Calculated properties

4H-SiC (P6$_3$mc), Si self-interstitial, 4H polytype, charge +3, spin 1/2, about C3v symmetry, nucleus: C with 5 Si at 1.83 to 2.06 Å, 1.83 Å from the atom with the most spin, mean of 3 alike by PBEsol on HSE06 geometries (remark: this charge is never the stable one) → carbon-13 contact hyperfine coupling 14.6 MHz, dipolar ¹³C hyperfine coupling constant T (A∥ = a$_{iso}$ + 2T) 3.73 MHz, spin-up minus spin-down electron count in the atom's Voronoi cell 0.041 electrons